Formula & Space group & Case & Method & net spin moment change of the simulation cell after inserting one potassium atom [μB] \\
\hline
Sc$_{2}$O$_{3}$ & R-3c & K$_{i}$ center & DFT (r2SCAN) & 1 \\